InGaZnO4 (#10), Li atom occupying a Zn lattice site next to a W atom occupying an In lattice site, Ga and Zn ordered in rows, charge 0, spin 1, on the In site with 6 O at a mean 2.19 Å, about C1 symmetry, nucleus: In with 6 O at 2.14 to 2.24 Å, 3.35 Å from the atom with the most spin
functional: HSE
remark: sensitive to the k-mesh; the isotropic part lacks core polarization
principal ¹¹⁵In hyperfine value (smallest in size): 230 MHz
principal ¹¹⁵In hyperfine value (middle in size): 231 MHz
principal ¹¹⁵In hyperfine value (largest in size): 238 MHz

zinc-blende InP (#216), In on the P site, charge +3, spin 1/2, about Cs symmetry, nucleus: In with 4 P at 2.54 to 2.58 Å, 6.51 Å from the atom with the most spin, mean of 2 alike
functional: HSE
remark: this charge is never the stable one; the isotropic part lacks core polarization
principal ¹¹⁵In hyperfine value (smallest in size): 15.8 MHz
principal ¹¹⁵In hyperfine value (middle in size): 16.1 MHz
principal ¹¹⁵In hyperfine value (largest in size): 23.4 MHz